First-principles data

Task: estimate the r²SCAN result for AlB₂N₃ (Cmc2₁) (remark: without LO-TO splitting).
Answer: highest phonon wavenumber at q = 0 (without LO–TO splitting) 1130 1/cm